Calculated properties

At the HSE06 on r²SCAN geometries level, an O atom (bonded to 1 In, 1 Ga and 2 Zn; 3.53 Å from the defect) at interstitial H (charge +1; as a hydroxyl; nearest metals Ga at 2.5 Å, In at 2.6 Å, Ga at 2.7 Å, In at 2.9 Å and Ga at 2.9 Å) in amorphous InGaZnO_x (In/Ga/Zn molar ratio 2/3/1) (remark: such values missed their lab check; a learned potential made the glass) shows an electric quadrupole coupling constant C_Q of the O-17 nucleus of 2.25 MHz.

According to LDA, the HfSSe-on-ZrS$_2$ bilayer, with the HfSSe layer ordered Se-Hf-S upward, going from AbC AcB to AbC BaC stacking by sliding (stacking order: bottom → top, anions: uppercase, in-plane lattices: strained to match) (remark: not checked against measurements) has an in-plane lattice constant of 3.613 Å, a shift in the vacuum electrostatic potential step, Δ(V$_{above}$ − V$_{below}$) of -187.2 mV, a switchable vertical polarization in 2D (half the absolute difference in areal dipole density between the two states) of 0.829 pC/m, an energy barrier to interlayer sliding away from AbC AcB stacking of 15.85 meV per unit cell, an interlayer sliding barrier per area (AbC AcB start) of 1.402 meV/Å^2 and an energy barrier to interlayer sliding away from AbC BaC stacking of 7.73 meV per unit cell.

According to r²SCAN ΔSCF on r²SCAN+rVV10 geometries, a C atom (bonded to H and 2 C, and to Mo of the surface) of intact adsorbed RuCp2 on bare (110)-oriented molybdenum surface (coverage 0.89 × 10¹⁴ cm⁻²) (remark: its lab check passed, but had no case like this; partly dissociated, with a bond stretched by over 18%) has a C 1s binding energy (referenced to the Fermi level, calibrated to one measured line) of 283.89 eV.

According to HSE06, Ru on C's site in C (Fd-3m) (charge -1, spin 1/2, about C3v symmetry, nucleus: C with 4 C at 1.54 to 1.56 Å, 3.1 Å from the atom with the most spin, mean of 3 alike) has a ¹³C isotropic hyperfine parameter a$_{iso}$ of 9.05 MHz, a ¹³C anisotropic hyperfine parameter b (A∥ = a + 2b) of 0.55 MHz, a net unpaired spin inside the atomic Voronoi polyhedron of 0.004 electrons, an integrated s spin density inside the atomic PAW sphere of 0.001 electrons and a net p-electron spin within the atom's projector augmented-wave sphere of 0.001 electrons.

According to HSE06, N on O's site near the interface of SiO2 on the polar faces of GaN (2.6 Å into the amorphous SiO2 from interface 2, the N face, (000-1), of GaN against SiO2, at a site bonded to 2 Si) (remark: one site in one model) has a net spin moment, q = 0 of 1 Bohr magnetons, a shortest bond length of the N atom, to Si, charge state 0 of 1.720 Å, a Q(N) from IAO analysis, charge state 0 of -0.75 e and a maximum Hirshfeld spin moment on a single atom (N), charge state 0 of 0.75 Bohr magnetons.

According to r2SCAN, a Zn atom (bonded to 4 O; 3.84 Å from the defect) at an O vacancy holding one H (charge -1; as H on metal; the missing O was bonded to 1 In, 1 Ga and 1 Zn; nearest metals Ga at 1.8 Å, Zn at 2.5 Å, In at 2.6 Å, Zn at 3.0 Å and In at 3.5 Å) in amorphous InGaZnO_x (In/Ga/Zn molar ratio 4/2/3) (remark: not checked against measurements; a learned potential made the glass; it may ionize in a larger cell; metals trap two of the electrons, and in HSE06 such forms are almost never as stable as charge +1; without the cell's charged background, about 0.2 eV higher per unit of positive charge; with the core hole its sign may differ) has an initial-state zinc 1s core-electron binding energy minus its mean value in the film without defects of -0.02 eV and an initial-state chemical shift of the Zn 1s XPS binding energy from the same atom's defect-free value of -0.10 eV.

At the transition-state theory on ωB97M-V//PBE0-D3(BJ) level, the gas-phase reaction TaMe5 + NH3 → TaMe4(NH2) + CH4 (remark: not checked against measurements; the barrier from the reactants' complex may be much higher) shows a log10(k′/s⁻¹), with k′ the pseudo-first-order rate constant at 100 Pa co-reactant and 200 °C of -2.7, a log10(k′/s⁻¹), with k′ the pseudo-first-order rate constant at 100 Pa co-reactant and 300 °C of -1.9 and a log10(k′/s⁻¹), with k′ the pseudo-first-order rate constant at 100 Pa co-reactant and 400 °C of -1.3.

According to HSE06, Hf on Al's site next to interstitial H in wurtzite AlN (P63mc) (charge -1, spin 1/2, about C1 symmetry, nucleus: Al with 4 N at 1.87 to 1.92 Å, 2.97 Å from the atom with the most spin) (remark: the isotropic part lacks core polarization) has a smallest-magnitude principal component of A(²⁷Al) of 3.09 MHz, an aluminum-27 A-tensor principal value ranked second by magnitude of 3.14 MHz and a principal ²⁷Al hyperfine coupling of largest magnitude of 26.9 MHz.

At the PBEsol level, Cu replacing Ni at a (011) twin boundary in NiSi (MnP-type) (1.51 solutes per nm² of boundary) (remark: not checked against measurements) shows an E$_{seg}$ (best site, relative to the matching site in bulk NiSi, negative if bound) of -0.27 eV.

According to r2SCAN, an O atom (bonded to 2 In and 1 Ga; 3.04 Å from the defect) at an O vacancy holding one H (charge -1; as H on metal; the missing O was bonded to 1 In and 2 Ga; nearest metals Ga at 1.8 Å, Ga at 2.0 Å, In at 2.4 Å, Ga at 2.8 Å and In at 3.1 Å) in amorphous indium gallium oxide with an atomic In:Ga ratio of 2:1 (remark: such values missed their lab check; a learned potential made the glass; it may ionize in a larger cell; metals trap two of the electrons, and in HSE06 such forms are almost never as stable as charge +1; the sign means little, as η is near 1) has an electric quadrupole coupling constant C_Q of the O-17 nucleus of 5.10 MHz and an EFG asymmetry parameter η of 0.90.

At the r2SCAN level, wurtzite GaN with Ca on 8.33% of the cation sites and Ti on 8.33% of the cation sites ((0001) film at -2% biaxial strain, one quasi-random Ga40Ca4Ti4N48 cell, uniform polarization reversal through the layered hexagonal structure) (remark: the same calculation in r2SCAN+rVV10 missed its lab check; real films switch at far lower fields) shows an E$_c$ (intrinsic, max. path slope, forward) of 43.5 MV/cm and an intrinsic coercive field from the maximum slope of the switching path, backward of 44.4 MV/cm.

According to r²SCAN ΔSCF on r²SCAN+rVV10 geometries, a surface Si atom (bonded to 3 Si, and to O of the adsorbate; 1.6 Å below the adsorbate-free surface's top heavy atom) beside reacted Ti(OMe)4 (turned into C4H13O5Ti (with OH from the slab, on Si)) on silicon (100) surface (2×1) whose dimers each carry one hydrogen atom and one OH group, with all the groups on the same side of the row (coverage 0.85 × 10¹⁴ cm⁻²) (remark: its lab check passed, but had no case like this; the surface is metastable, as it has a lower form; other products may be lower) has a Si 2p3/2 core-level binding energy (CLBE, from the surface's pre-adsorption vacuum level, aligned to one measured peak) of 104.66 eV, an E$_B$(Si 2p3/2) − E$_B$(substrate Si 2p3/2) of 1.09 eV, an initial-state contribution to the Si 2p3/2 core-level shift relative to the substrate peak of 0.79 eV and a screening component of the substrate-referenced silicon 2p3/2 binding-energy shift of 0.30 eV.

According to RPBE//rev-vdW-DF2, the reaction SiCl4* → SiCl3* + Cl* on Co/Si-terminated CoSi(100) precovered with 1.3 iPr-amd per nm² (1.56 nm² cell, iPr-amd: N,N'-diisopropylacetamidinate) (remark: DFT didn't follow the whole path; the clean surface's cell may differ in width) has a transition-state destabilization relative to the clean surface, both energies referenced to the gas (positive = less stable) of 0.91 eV.

At the HSE06 level, an N vacancy with added H and F near the interface of Si3N4 on Si(001) (0.1 angstroms inside the silicon from interface 1) (remark: one site in one model) shows a net spin moment, q = +1 of 0.00 Bohr magnetons.

At the r2SCAN level, C$_{Ge}$–C$_{Ge}$ in diamond-cubic germanium (Fd$\bar{3}$m, cubic) (spin-polarized, total moment 0 μB at charge state 0 and 1 μB at charge state -1) (remark: the pair isn't bound at some charges; this method missed its lab check) shows an acceptor ionization energy (0/-) of 0.29 eV and an acceptor level (0/-) below E$_c$ of 0.16 eV.

According to HSE06 on r²SCAN geometries, an O atom (bonded to 2 In and 2 Zn; 3.18 Å from the defect) at an O vacancy holding one H (charge +1; as H on metal; the missing O was bonded to 3 In and 1 Zn; nearest metals In at 2.0 Å, In at 2.1 Å, Zn at 2.5 Å, In at 2.6 Å and Zn at 3.2 Å) in amorphous InGaZnO_x (In/Ga/Zn molar ratio 2/1/3) (remark: such values missed their lab check; a learned potential made the glass) has an electric quadrupole coupling constant C_Q of the O-17 nucleus of -3.51 MHz.

At the r²SCAN ΔSCF on r²SCAN+rVV10 geometries level, a surface O atom (bonded to H and 3 In; 0.1 Å above the adsorbate-free surface's top heavy atom) beside reacted HF (split into F (on In) and H (on O)) on bare bixbyite In2O3(111) (coverage 0.56 per nm²) (remark: its lab check passed, but had no case like this; other products may be lower) shows an O 1s core-level binding energy (CLBE, from the surface's pre-adsorption vacuum level, aligned to one measured peak) of 537.12 eV, an E$_B$(O 1s) − E$_B$(substrate O 1s) of 2.18 eV, an initial-state contribution to the O 1s core-level shift relative to the substrate peak of 1.00 eV and a screening component of the substrate-referenced oxygen 1s binding-energy shift of 1.18 eV.

At the r²SCAN with semicore states level, a Zn atom (bonded to 4 O at 1.95 to 2.11 Å) in amorphous Ga-Zn oxide (Ga:Zn = 1:1) (defect-free, quenched sample 6) (remark: such values missed their lab check; a learned potential made the glass) shows a C_Q(⁶⁷Zn) of 36.7 MHz.

At the HSE06 level, a Ru$_{Al}$ center in α-alumina (R$\bar{3}$c, rhombohedral) (charge -2, spin 1/2, about C1 symmetry, nucleus: O with 4 Al at 1.79 to 2.09 Å, 4.31 Å from the atom with the most spin) (remark: this charge is never the stable one) shows a ¹⁷O isotropic hyperfine coupling constant of -4.99 MHz, an anisotropic ¹⁷O hyperfine coupling constant b (A∥ = a + 2b) of -0.42 MHz, a ¹⁷O quadrupole coupling constant of -2.27 MHz, an EFG asymmetry parameter η of 0.88, a net unpaired spin inside the atomic Voronoi polyhedron of 0.003 electrons and an integrated s spin density inside the atomic PAW sphere of 0.001 electrons.

At the r²SCAN+rVV10 level, the band of the Si-O stretch of OH bonded to Hf and Si (one mode per cell) at the reacting site after the step Hf-O-H* + SiMe3(NMe2) → Hf-O-SiMe3* + HNMe2 (earlier: HfCl4 binds at O-H and loses Cl as HCl, then H2O replaces the grafted group's Cl with OH, releasing HCl (three times)) on hydroxylated α-cristobalite SiO$_2$(101) (single silanols, 4.9 OH/nm²) (computational cell 1.6 nm² in area) (remark: such values missed their lab check in r2SCAN+rVV10; the product may have lower forms) shows a vibrational frequency in the harmonic approximation of 855 cm-1 and a ν̃_harm with H replaced by ²H of 857 cm-1.

At the ωB97X-D3(BJ) level, the product complex of the gas-phase ligand exchange In(C2H5)2(CH3) + Zn(C2H5)2 → In(C2H5)3 + Zn(C2H5)(CH3) (singlet) shows an entropy with respect to the infinitely separated reactants (298 K, 1 bar) of -191.1 J/(mol K) and a Hirshfeld charge of the first reactant fragment of -0.06 e.

According to PBEsol on rescaled r²SCAN geometries, a free-standing 2.96 nm thick (111) film of Ta (tantalum) (Im$\bar{3}$m, cubic) (31 atomic layers thick, [10$\bar{1}$] transport direction, T = 300 K) (remark: not checked against measurements; functionals differ widely on its moments) has a ballistic conductance per unit width at E − E$_F$ = -0.2 eV of 35.1 G₀/nm, a ballistic conductance per unit width at E − E$_F$ = -0.1 eV of 32.0 G₀/nm, a ballistic conductance per unit width at E − E$_F$ = +0.1 eV of 28.7 G₀/nm and a ballistic conductance per unit width at E − E$_F$ = +0.2 eV of 27.7 G₀/nm.

At the r2SCAN level, H$_{i}$–Cu$_{Ga}$ in cubic gallium arsenide (charge -1, C3v symmetry, local vibrational mode: the highest of 2, mainly a stretch of As-H) (remark: rough, as the stretch pulls hard on its neighbours) shows a H→D isotope shift of the defect's harmonic vibrational frequency of -581.1 cm-1 and a harmonic frequency ratio r = ω(H)/ω(D) for deuterium substitution of the defect's hydrogen of 1.407.

According to r2SCAN, interstitial Mo in NiSi2 (Fm-3m) has a q$_{Bader}$(Mo) of 0.14 e, a Mo magnetic moment of 0 Bohr magnetons, a V$_{rel}$ of 13.7 Å3, a minimum Mo-Si distance of 2.48 Å and a minimum Mo-Ni distance of 2.76 Å.